half-Heusler RhTiSb | DFT (PBEsol) | ΔEf -0.85 eV per atom
PtBaO3 (space group Cmcm) | PET-OMat-S+D3(BJ) (machine-learned potential) | volume 13.9 A^3/atom
ScGaK2O4 (space group P2/m) | hybrid DFT (HSE06) | computed Eg (direct) 4.942 eV
YSbO3 (space group R3m) | PBE0 | volume 17.7 A^3/atom